First-principles data

* Hf2As (space group Pnnm): DFT (r2SCAN) mean net atomic charge of Hf from Bader analysis 0.91 e, mean net atomic charge of As from Bader analysis -1.83 e
* MoVTa6 (space group I4/mmm): DFT (r2SCAN) mean net atomic charge of Ta from Bader analysis 0.06 e, mean net atomic charge of V from Bader analysis 0.43 e, mean net atomic charge of Mo from Bader analysis -0.80 e
* MnMgSc2 (space group P4/mmm): DFT (r2SCAN) mean net atomic charge of Sc from Bader analysis 1.13 e, mean net atomic charge of Mg from Bader analysis -0.15 e, mean net atomic charge of Mn from Bader analysis -2.12 e
* mercury telluride (space group P3221): r2SCAN+rVV10 mean net atomic charge of Hg from Bader analysis 0.16 e, mean net atomic charge of Te from Bader analysis -0.16 e
* C13H13BrO3 (space group Cc): r2SCAN+rVV10 mean net atomic charge of C from Bader analysis 0.21 e, mean net atomic charge of H from Bader analysis 0.06 e, mean net atomic charge of O from Bader analysis -1.17 e, mean net atomic charge of Br from Bader analysis -0.10 e
* AuCa2O2Cl (space group R-3m): DFT (r2SCAN) mean net atomic charge of Ca from Bader analysis 1.58 e, mean net atomic charge of Au from Bader analysis 0.24 e, mean net atomic charge of O from Bader analysis -1.28 e, mean net atomic charge of Cl from Bader analysis -0.84 e
* EuGe2I6 (space group C2/m): r2SCAN+rVV10 mean net atomic charge of Eu from Bader analysis 1.45 e, mean net atomic charge of Ge from Bader analysis 0.76 e, mean net atomic charge of I from Bader analysis -0.49 e
* Pd5Sb (space group C2/m): DFT (r2SCAN) mean net atomic charge of Pd from Bader analysis -0.14 e, mean net atomic charge of Sb from Bader analysis 0.69 e
* AlZn2MgCa (space group I-4m2): DFT (r2SCAN) mean net atomic charge of Ca from Bader analysis 1.39 e, mean net atomic charge of Mg from Bader analysis 1.43 e, mean net atomic charge of Zn from Bader analysis -1.40 e, mean net atomic charge of Al from Bader analysis -0.02 e
* Au4Ca3Ba2 (space group P21/c): DFT (r2SCAN) mean net atomic charge of Ba from Bader analysis 1.18 e, mean net atomic charge of Ca from Bader analysis 1.35 e, mean net atomic charge of Au from Bader analysis -1.60 e
* GaPt2Mg3Ca2 (space group Cm): DFT (r2SCAN) mean net atomic charge of Ca from Bader analysis 1.36 e, mean net atomic charge of Mg from Bader analysis 1.19 e, mean net atomic charge of Pt from Bader analysis -2.96 e, mean net atomic charge of Ga from Bader analysis -0.37 e
* ordered Ba0.5Sr0.5PdTl2 (space group Amm2): DFT (r2SCAN) mean net atomic charge of Ba from Bader analysis 1.22 e, mean net atomic charge of Sr from Bader analysis 1.38 e, mean net atomic charge of Pd from Bader analysis -0.72 e, mean net atomic charge of Tl from Bader analysis -0.29 e
* Bi2Pd9Mn (space group P4/mmm): DFT (r2SCAN) mean net atomic charge of Mn from Bader analysis 0.95 e, mean net atomic charge of Pd from Bader analysis -0.26 e, mean net atomic charge of Bi from Bader analysis 0.71 e
* VSnCsBr6 (space group P312): r2SCAN+U+rVV10 mean net atomic charge of Cs from Bader analysis 0.88 e, mean net atomic charge of Sn from Bader analysis 1.38 e, mean net atomic charge of V from Bader analysis 1.44 e, mean net atomic charge of Br from Bader analysis -0.62 e
* Sn6Au3Ba2 (space group P-62m): DFT (r2SCAN) mean net atomic charge of Ba from Bader analysis 1.28 e, mean net atomic charge of Au from Bader analysis -1.06 e, mean net atomic charge of Sn from Bader analysis 0.10 e
* Fr2LiCeBr6 (space group Fm-3m): r2SCAN+U mean net atomic charge of Fr from Bader analysis 0.88 e, mean net atomic charge of Li from Bader analysis 0.92 e, mean net atomic charge of Ce from Bader analysis 1.97 e, mean net atomic charge of Br from Bader analysis -0.77 e